Simulation summary

crystal, space group, theory, result
tetragonal Sc2ZrSi2, #127, DFT-r2SCAN, mean Sc Bader volume 11.8 Å³; mean Zr Bader volume 21.1 Å³; mean Si Bader volume 25.5 Å³
cubic Ga3Ge, #221, DFT-r2SCAN, mean Ga Bader volume 17.5 Å³; mean Ge Bader volume 20.0 Å³
La2PtCu3As4, P-4m2, DFT-r2SCAN, mean La Bader volume 21.3 Å³; mean Pt Bader volume 21.4 Å³; mean Cu Bader volume 13.4 Å³; mean As Bader volume 20.8 Å³
tetragonal FeNbO4, #119, r2SCAN+U, mean Fe Bader volume 7.9 Å³; mean Nb Bader volume 9.0 Å³; mean O Bader volume 14.3 Å³
Li2AgNiF6, P1, r2SCAN+U, mean Li Bader volume 3.1 Å³; mean Ag Bader volume 15.1 Å³; mean Ni Bader volume 8.7 Å³; mean F Bader volume 13.7 Å³
tetragonal VNi12Zn3, #123, DFT-r2SCAN, mean V Bader volume 8.9 Å³; mean Ni Bader volume 11.3 Å³; mean Zn Bader volume 10.5 Å³
PtSc6Se5, C2/m, DFT-r2SCAN, mean Pt Bader volume 33.2 Å³; mean Sc Bader volume 11.3 Å³; mean Se Bader volume 29.8 Å³
trigonal MgRhAg, #156, DFT-r2SCAN, mean Mg Bader volume 5.4 Å³; mean Rh Bader volume 22.9 Å³; mean Ag Bader volume 18.8 Å³
tetragonal Y5IrCu4, #123, DFT-r2SCAN, mean Y Bader volume 16.1 Å³; mean Ir Bader volume 28.2 Å³; mean Cu Bader volume 24.5 Å³
tetragonal La2Pd3ZnSn4, #115, DFT-r2SCAN, mean La Bader volume 23.8 Å³; mean Pd Bader volume 22.9 Å³; mean Zn Bader volume 17.4 Å³; mean Sn Bader volume 23.5 Å³
orthorhombic Sr2Ca5Sn3N2, #65, DFT-r2SCAN, mean Sr Bader volume 20.2 Å³; mean Ca Bader volume 15.2 Å³; mean Sn Bader volume 49.4 Å³; mean N Bader volume 21.3 Å³
tetragonal Na2NiH5, #123, DFT-r2SCAN, mean Na Bader volume 9.6 Å³; mean Ni Bader volume 11.8 Å³; mean H Bader volume 10.1 Å³